DFT results

Q: What does r2SCAN give for cubic CsPbBr3 (Pm-3m) (-1.6% uniaxial strain along [111])?
A: The computed E$_{g}$ is 1.99 eV.

Task: estimate the PBEsol result for Cr1 S4 Ta1 (Cmmm, #65) (in the unit cell of CrTaSe$_{4}$).
Answer: DOS within ~0.2 eV of E$_{F}$ 0.428 states/eV per atom, spin polarisation near the Fermi level 73.79 % and largest atomic spin magnetic moment 2.765 μ_B

Task: estimate the MACE-MPA-0 (machine-learned potential) result for WMoTe4 (P3m1) (remark: doubtful: it includes the strain energy of another functional's geometry).
Answer: formation energy from the elements -0.20 eV per atom

Task: estimate the LDA result for t-HfO$_{2}$ (ε$_{biax}$ = -1.6% in the (001) plane).
Answer: computed smallest valence-to-conduction band gap at the same k-point 4.559 eV
As measured, unstrained HfO2 (phase not stated) has a smallest direct gap of 5.9 eV.

Task: estimate the PBE result for strontiofluorite (SrF$_{2}$) (+1% (110) biaxial strain, out-of-plane dimension fixed).
Answer: computed smallest valence-to-conduction band gap at the same k-point 6.766 eV

Q: What does revPBE give for Fe2 Ni1 Pt1 (Pmmm, #47) (ε$_{biax}$ = +4.5% in the (010) plane)?
A: The DOS within ~0.2 eV of E$_{F}$ is 0.759 states/eV per atom, the ⟨v$_{F}$⟩ is 3.352 10⁵ m/s, the spin polarisation near the Fermi level is -59.00 % and the largest atomic spin magnetic moment is 2.833 μ_B.

Task: estimate the LDA result for nitratine (NaNO$_{3}$) (2 GPa) (remark: doubtful).
Answer: directional harmonic mean hole mass ⟨1/m$_{h}$*⟩⁻¹ 6.223 mₑ

Task: estimate the PBE result for Al2 Cu1 (I4/mmm, #139) (in the unit cell of RuAl$_{2}$).
Answer: computed E$_{g}$ 0.00 eV
When unstrained Al2 Cu1 (Al2 Cu1 type, I4/mcm) is measured, the band gap is 0 eV (a metal, no gap).

Task: estimate the PBE result for Sc2InN3 (I4/mmm) (-0.75% uniaxial strain along [001]).
Answer: strain energy E$_{s}$ 0.542 meV/atom and tension-positive uniaxial stress -1.877 GPa

Task: estimate the LAK result for a 2D sheet of Bi1 Sb3 Te6 (biaxially strained in plane by +3%) (remark: doubtful: the k-points may have missed a band edge, or a crossing of bands).
Answer: computed E$_{g}$ 0.72 eV

Q: What does PBEsol give for In1 O3 Sc1 (R32, #155) (R32 ordered phase, 12% dissimilar pairs)?
A: The formation energy from the elements is -2.63 eV per atom.

Q: What does r2SCAN give for a 2D sheet of Mo3 S1 Se5?
A: The computed smallest valence-to-conduction band gap at the same k-point is 1.566 eV.

Task: estimate the PBEsol result for pyrite-type CdS$_{2}$ (Pa$\bar{3}$, #205) (remark: without LO-TO splitting).
Answer: highest-frequency Γ mode without LO–TO splitting 488 cm⁻¹

Q: What does PBEsol give for a 2D sheet of Bi3 Sb1 Te6 (biaxially strained in plane by +0.5%)?
A: The computed smallest valence-to-conduction band gap at the same k-point is 1.096 eV.

Task: estimate the PBE result for Ag1 Na7 O4 (R$\bar{3}$m, #166).
Answer: formation energy from the elements -0.90 eV per atom

Q: What does r2SCAN give for ordered Ca$_{0.5}$Ba$_{0.5}$SnO$_{3}$ (P4/mmm, #123) (in the unit cell of CaPbSn$_{2}$O$_{6}$)?
A: The mean nearest-neighbour distance is 2.180 Å and the ⟨d⟩ from the Ba site to its 12 NNs is 2.907 Å.

Task: estimate the PET-OMAD-S (machine-learned potential) result for ordered Sc$_{0.5}$In$_{0.5}$N (R$\bar{3}$m, #166) (remark: without LO-TO splitting).
Answer: highest-frequency Γ mode without LO–TO splitting 569 cm⁻¹

Task: estimate the PET-OMat-S (machine-learned potential) result for Ni3 Pb1 S4 (Pmmm, #47).
Answer: Hill-averaged shear modulus G$_{H}$ 12.58 GPa and isotropic Young's modulus in the Voigt–Reuss–Hill (VRH) scheme 35.52 GPa

Task: estimate the WC result for CoFe (Pm-3m) (-1% uniaxial strain along [111]).
Answer: net spin moment 2.21 Bohr magnetons per atom
Experimentally, unstrained CoFe (CsCl type (B2), Pm-3m) has a saturation moment per atom of 2.35 μB (atomically ordered).

Q: What does PBE give for N3 Ta2 (P$\bar{3}$m1, #164)?
A: The DOS within ~0.2 eV of E$_{F}$ is 0.376 states/eV per atom.

Task: estimate the PW91 result for hcp Mg (1.5 GPa).
Answer: ⟨v$_{F}$⟩ 9.931 10⁵ m/s

Task: estimate the AM05 result for L12-ordered Cu$_{3}$Ag (ε$_{biax}$ = -1% in the (001) plane) (remark: doubtful).
Answer: ⟨v$_{F}$⟩ 8.730 10⁵ m/s

Task: estimate the PBEsol result for Ca1 F4 Mn1 (I4/mcm, #140) (remark: doubtful).
Answer: CBM effective mass 0.99 mₑ

Task: estimate the GFN1-xTB (tight binding) result for Nb1 S1 Se3 W1 (P3m1, #156) (ε$_{biax}$ = +1% in the (0001) plane).
Answer: DOS within ~0.2 eV of E$_{F}$ 0.810 states/eV per atom, strain energy E$_{s}$ 1.947 meV/atom and mean in-plane stress σ$_{∥}$ (positive = tensile) 1.595 GPa